DFT results

We ran r2SCAN on LaYGa2O6 (space group Pmc2_1, No. 26) and found that its Ga rms displacement from equilibrium along a, ⟨u_a²⟩^(1/2), at 298 K is 0.059 Å, its RMS atomic displacement (Ga, b axis, 298 K) is 0.060 Å, its rms displacement of Ga along c at 298 K is 0.060 Å, its O rms displacement from equilibrium along a, ⟨u_a²⟩^(1/2), at 298 K is 0.076 Å, its RMS atomic displacement (O, b axis, 298 K) is 0.075 Å and its rms displacement of O along c at 298 K is 0.076 Å.